[vdW-DF-cx] Mg₃N₂ (R3̄c, no. 167): ΔH_f = -0.98 eV per atom [experimental value: Mg3N2 (Ia-3): formation enthalpy = -461.2 kJ/mol (298 K)]
[N12] Zr₂SnP (P6₃/mmc, no. 194): atomic volume = 20.2 Å³/atom
[HSE06 hybrid DFT] Ru₄RhNi (P3m1, no. 156), P = 7.5 GPa: mean density of states in a window of roughly ±0.2 eV centred on E_F = 0.691 states/eV per atom
[r2SCAN+D3(BJ)] AgSb2Cl12 (P-1): D_calc = 3.319 g/cm³, avg. NN distance r_NN = 2.393 Å, a = 6.279 Å, cell length b = 6.611 Å, c-axis lattice parameter = 10.79 Å, average distance from the Cl site to its first coordination shell = 2.431 Å
[mBEEF] CuSiO₃ (Pmma, no. 51), -0.8% equibiaxial strain in (001) (remark: not the ground state): net spin moment = 0.20 Bohr magnetons per atom
[DFT (PBEsol)] ScGaF₆ (R3̄, no. 148): elastic tensor component C33 = 81.08 GPa, elastic tensor component C44 = 40.49 GPa, Voigt-Reuss-Hill Poisson ratio ν_VRH = -0.077, longitudinal sound speed in the polycrystalline material = 4.079 km s⁻¹, isotropic aggregate V_S = 2.985 km s⁻¹, θ_D^el = 398.4 K
[r2SCAN meta-GGA] NiPbH6 (R-3m), +2.4% biaxial strain in the (10-10) plane: atomic volume = 9.4 Å³/atom
[MACE-MPA-0 (machine-learned potential)] HfV₂C₂ (R3̄m, no. 166) (remark: without LO-TO splitting): highest phonon wavenumber at q = 0 (without LO–TO splitting) = 530 cm⁻¹
[vdW-DF2] CuFe₃PtNi (Pm, no. 6): net spin moment = 1.47 Bohr magnetons per atom
[r2SCAN meta-GGA] InAl₂N₂As (P3m1, no. 156): calculated E_g = 0.00 eV
[PET-OMat-S (machine-learned potential)] Fe₃B (Pnma, no. 62), -1% equibiaxial strain in (010): energy relative to the unstrained structure = 1.882 meV per atom, avg. in-plane stress (+ = tension) = -3.109 GPa
[r2SCAN meta-GGA] C₃Si₇ (Cm, no. 8): smallest first-neighbour distance of carbon = 1.876 Å, longest C–X distance (X = first-shell neighbor) = 2.001 Å